Calculated properties

[r2SCAN on r2SCAN+rVV10 geometries] bare Mo(110), surface Mo atom (bonded to 10 Mo, and to Co of the adsorbate; level with the adsorbate-free surface's top heavy atom; one of 4 alike) beside the adsorbed product of the step CoCp2 → Co(C5H5)* + C5H5*, coverage 0.89 per nm² (remark: the product may have lower forms): ground-state Bader charge of Mo = 0.12 e, Mo Bader charge (core-hole state, incl. hole charge) = -0.33 e, peak-to-peak variation of the initial-state molybdenum 3d5/2 shift among like atoms = 0.05 eV